First-principles data

a-InGaZnO (In:Ga:Zn = 1:2:1), Ga atom (bonded to 5 O at 1.82 to 2.01 Å), defect-free, quenched sample 8
functional: LAK on r²SCAN geometries
remark: such values missed their lab check; a learned potential made the glass
quadrupole coupling C_Q of ⁷¹Ga: -18.7 MHz

amorphous In-Ga-Zn oxide (In:Ga:Zn = 1:4:1), Ga atom (bonded to 5 O; 4.00 Å from the defect) at an O vacancy (charge 0; the missing O was bonded to 1 In and 2 Ga; nearest metals Ga at 1.8 Å, In at 1.8 Å, Ga at 2.6 Å, Ga at 3.3 Å and Ga at 3.3 Å)
functional: LAK on r²SCAN geometries
remark: such values missed their lab check; a learned potential made the glass
quadrupole coupling C_Q of ⁷¹Ga: 12.6 MHz

a-Ga-Zn-O (cation ratio Ga:Zn = 1:1), Ga atom (with a share of the trapped electrons; neighbours O at 1.84, 1.97 and 2.02 Å; nearest metal Zn at 2.33 Å; 2.67 Å from the defect) at interstitial H (charge -1; as a hydroxyl; nearest metals Zn at 2.4 Å, Zn at 2.4 Å, Zn at 2.5 Å, Zn at 2.6 Å and Ga at 2.7 Å)
functional: HSE06 on r²SCAN geometries
remark: such values missed their lab check; a learned potential made the glass; metals trap two of the electrons; includes a lasting rearrangement of the glass
quadrupole coupling C_Q of ⁷¹Ga: -33.7 MHz
field-gradient asymmetry η: 0.86

amorphous In-Ga oxide (In:Ga = 1:2), Ga atom (bonded to 4 O; 3.39 Å from the defect) at an O vacancy (charge +2; the missing O was bonded to 2 In and 1 Ga; nearest metals Ga at 2.1 Å, In at 2.2 Å, In at 2.4 Å, Ga at 2.9 Å and Ga at 3.4 Å)
functional: HSE06 on r²SCAN geometries
remark: such values missed their lab check; a learned potential made the glass
quadrupole coupling C_Q of ⁷¹Ga: 21.5 MHz

a-In-Ga-O (cation ratio In:Ga = 1:5), Ga atom (bonded to 4 O; 2.76 Å from the defect) at an O vacancy (charge 0; the missing O was bonded to 4 Ga; nearest metals Ga at 1.9 Å, Ga at 1.9 Å, Ga at 2.4 Å, Ga at 2.8 Å and Ga at 3.1 Å)
functional: r2SCAN
remark: such values missed their lab check; a learned potential made the glass; includes a lasting rearrangement of the glass
quadrupole coupling C_Q of ⁷¹Ga: -11.0 MHz
field-gradient asymmetry η: 0.74

a-InGaZnO (In:Ga:Zn = 4:1:1), Ga atom (bonded to 4 O; 2.71 Å from the defect) at an O vacancy with one H 4.1 Å away (charge -1; as H on metal; the missing O was bonded to 3 In and 1 Ga; the metals nearest to the vacant site are In at 1.6 Å, In at 1.7 Å, In at 2.5 Å, In at 3.3 Å and In at 3.4 Å)
functional: LAK on r²SCAN geometries
remark: such values missed their lab check; a learned potential made the glass; it may ionize in a larger cell; metals trap two of the electrons, and in HSE06 such forms are almost never as stable as charge +1
quadrupole coupling C_Q of ⁷¹Ga: 22.0 MHz

amorphous In-Ga oxide (In:Ga = 2:1), Ga atom (bonded to 4 O; 3.05 Å from the defect) at an O vacancy with one H 4.4 Å away (charge +1; as H on metal; the missing O was bonded to 1 In and 2 Ga; the metals nearest to the vacant site are Ga at 2.1 Å, Ga at 2.5 Å, In at 2.7 Å, In at 3.1 Å and Ga at 3.2 Å)
functional: r2SCAN
remark: such values missed their lab check; a learned potential made the glass
quadrupole coupling C_Q of ⁷¹Ga: -7.5 MHz
field-gradient asymmetry η: 0.56

a-Ga-Zn-O (cation ratio Ga:Zn = 2:1), Ga atom (with a share of the trapped electrons; neighbours O at 1.88, 1.89 and 2.01 Å; nearest metal Zn at 2.39 Å; 3.34 Å from the defect) at interstitial H (charge -1; as a hydroxyl; nearest metals Ga at 2.5 Å, Zn at 2.6 Å, Ga at 2.7 Å, Zn at 2.7 Å and Zn at 2.9 Å)
functional: r2SCAN
remark: such values missed their lab check; a learned potential made the glass; metals trap two of the electrons; includes a lasting rearrangement of the glass
quadrupole coupling C_Q of ⁷¹Ga: -30.8 MHz
field-gradient asymmetry η: 0.51

amorphous Ga2O3, Ga atom (bonded to 4 O; 3.35 Å from the defect) at an O vacancy holding one H (charge -1; as H on metal; the missing O was bonded to 3 Ga; nearest metals Ga at 1.5 Å, Ga at 1.8 Å, Ga at 2.2 Å, Ga at 3.3 Å and Ga at 3.4 Å)
functional: HSE06 on r²SCAN geometries
remark: such values missed their lab check; a learned potential made the glass; metals trap two of the electrons
quadrupole coupling C_Q of ⁷¹Ga: -21.3 MHz

a-In-Ga-O (cation ratio In:Ga = 1:1), Ga atom (bonded to 4 O; 3.76 Å from the defect) at interstitial H (charge +1; as a hydroxyl; nearest metals Ga at 2.4 Å, Ga at 2.4 Å, In at 2.8 Å, In at 2.9 Å and Ga at 3.0 Å)
functional: HSE06 on r²SCAN geometries
remark: such values missed their lab check; a learned potential made the glass; includes a lasting rearrangement of the glass
quadrupole coupling C_Q of ⁷¹Ga: 18.4 MHz

a-Ga-Zn-O (cation ratio Ga:Zn = 1:5), Ga atom (bonded to 4 O; 3.76 Å from the defect) at an O vacancy with one H 2.5 Å away (charge -1; as H on metal; the missing O was bonded to 1 Ga and 3 Zn; the metals nearest to the vacant site are Ga at 1.6 Å, Zn at 1.6 Å, Zn at 1.7 Å, Zn at 2.5 Å and Ga at 3.2 Å)
functional: r2SCAN
remark: such values missed their lab check; a learned potential made the glass; metals trap two of the electrons, and in HSE06 such forms are almost never as stable as charge +1
quadrupole coupling C_Q of ⁷¹Ga: -11.8 MHz
field-gradient asymmetry η: 0.76

amorphous Ga-Zn oxide (Ga:Zn = 5:1), Ga atom (bonded to 4 O at 1.83 to 1.88 Å), defect-free, quenched sample 5
functional: r²SCAN with semicore states
remark: such values missed their lab check; a learned potential made the glass
quadrupole coupling C_Q of ⁷¹Ga: -8.2 MHz

a-InGaZnO (In:Ga:Zn = 1:3:2), Ga atom (bonded to 4 O; 3.46 Å from the defect) at an O vacancy holding two H (charge +2; as one H on metal and a hydroxyl; the missing O was bonded to 2 Ga and 2 Zn; nearest metals Zn at 1.5 Å, Ga at 1.9 Å, Zn at 2.2 Å, Ga at 2.3 Å and Ga at 3.3 Å)
functional: HSE06 on r²SCAN geometries
remark: such values missed their lab check; a learned potential made the glass
quadrupole coupling C_Q of ⁷¹Ga: 16.8 MHz

a-InGaZnO (In:Ga:Zn = 2:3:1), Ga atom (bonded to 4 O; 2.52 Å from the defect) at an O vacancy (charge +2; the missing O was bonded to 1 In and 2 Ga; nearest metals In at 2.0 Å, Ga at 2.3 Å, Ga at 2.5 Å, Ga at 3.5 Å and Ga at 3.7 Å)
functional: HSE06 on r²SCAN geometries
remark: such values missed their lab check; a learned potential made the glass; includes a lasting rearrangement of the glass
quadrupole coupling C_Q of ⁷¹Ga: 22.3 MHz

InGaZnO₄ with an amorphous structure, Ga atom (neighbours O at 1.88, 1.92, 1.97 and 2.05 Å; H at 1.63 Å; nearest metal Zn at 2.97 Å; 1.63 Å from the defect) at an O vacancy with one H 4.1 Å away (charge -1; as H on metal; the missing O was bonded to 2 Ga and 1 Zn; the metals nearest to the vacant site are In at 2.0 Å, In at 2.1 Å, In at 2.4 Å, Ga at 2.8 Å and Ga at 3.5 Å)
functional: r2SCAN
remark: such values missed their lab check; a learned potential made the glass; it may ionize in a larger cell; metals trap two of the electrons, and in HSE06 such forms are almost never as stable as charge +1
quadrupole coupling C_Q of ⁷¹Ga: -25.5 MHz
field-gradient asymmetry η: 0.30

a-InGaZnO (In:Ga:Zn = 2:1:1), Ga atom (neighbours O at 1.95, 1.96, 1.97, 2.11 and 2.13 Å; H at 1.61 Å; nearest metal Zn at 2.77 Å; 1.61 Å from the defect) at interstitial H (charge -1; as H on metal; nearest metals Ga at 1.6 Å, In at 2.6 Å, Ga at 2.7 Å, Zn at 2.7 Å and Ga at 2.8 Å)
functional: LAK on r²SCAN geometries
remark: such values missed their lab check; a learned potential made the glass; usually not the lowest form at this charge
quadrupole coupling C_Q of ⁷¹Ga: -26.1 MHz
field-gradient asymmetry η: 0.25

a-InGaZnO (In:Ga:Zn = 1:1:4), Ga atom (bonded to 4 O; 2.78 Å from the defect) at an O vacancy holding two H (charge +2; as one H on metal and a hydroxyl; the missing O was bonded to 2 In and 2 Zn; nearest metals In at 1.9 Å, Zn at 2.1 Å, Zn at 2.2 Å, Ga at 3.1 Å and In at 3.2 Å)
functional: HSE06 on r²SCAN geometries
remark: such values missed their lab check; a learned potential made the glass
quadrupole coupling C_Q of ⁷¹Ga: -28.9 MHz

a-InGaZnO (In:Ga:Zn = 2:1:3), Ga atom (bonded to 5 O; to 4 O without the defect; 3.83 Å from the defect) at interstitial H (charge -1; as H on metal; nearest metals Zn at 1.6 Å, Zn at 1.7 Å, Zn at 2.8 Å, Zn at 2.8 Å and Ga at 3.0 Å)
functional: HSE06 on r²SCAN geometries
remark: such values missed their lab check; a learned potential made the glass; usually not the lowest form at this charge
quadrupole coupling C_Q of ⁷¹Ga: 15.0 MHz

a-InGaZnO (In:Ga:Zn = 3:2:1), Ga atom (bonded to 4 O; 3.93 Å from the defect) at interstitial H (charge +1; as a hydroxyl; nearest metals Ga at 2.3 Å, Zn at 2.5 Å, Ga at 2.7 Å, In at 2.7 Å and Ga at 3.0 Å)
functional: LAK on r²SCAN geometries
remark: such values missed their lab check; a learned potential made the glass
quadrupole coupling C_Q of ⁷¹Ga: -18.1 MHz